crystal, symmetry, case, functional, remark, result
Sn2Ge2Se2STe, "Pm, #6", -, rev-vdW-DF2, -, bulk modulus 26 GPa
TaRh2Zn, P4/mmm, -, r²SCAN, -, density 12.88 g/cm³; mean distance to the nearest neighbour 2.649 Å; lattice constant a 2.970 Å; lattice constant c 6.605 Å; mean distance from the Ta site to its 12 nearest neighbours 2.802 Å
SrZrO2Se, P4mm, -, HSE, -, computed smallest direct gap 3.964 eV
Pb4O2F2IBr, "Cmm2, #35", -, GGA-PBEsol, -, static permittivity 24.5
AuIn5, "P4/mmm, #123", -, r²SCAN, -, energy of formation -0.05 eV/atom
ZrTiGe2O8, "Immm, #71", -, r²SCAN, without LO-TO splitting, top optical phonon 832 cm-1
Sc2TeS, "R-3m, #166", -, r2SCAN+rVV10+SOC, -, energy of formation -1.78 eV/atom
CsRbGeBr4, "I4mm, #107", +1% biaxial strain parallel to (110), HSEsol, -, computed smallest direct gap 1.680 eV